Computed values

Q: What does ωB97M-V//r2SCAN+rVV10 with a CCSD(T) cluster correction give for the ligand transfer F* + SiBr(CH3)3 → Br* + SiF(CH3)3, which hands Br to a top Si atom (originally bonded to 3 O and 1 F) on (101) surface of α-cristobalite SiO2 with 4.9 F/nm² (1.63 nm² slab cell) (remark: not checked against measurements)?
A: The adsorption energy before reaction (negative if bound) is -0.45 eV, the net reaction energy including product desorption, relative to the separated reactants is 0.21 eV, the reaction energy from the separated reactants to the adsorbed products, before desorption is -0.14 eV and the desorption energy (E_des) of the gas-phase product is 0.35 eV.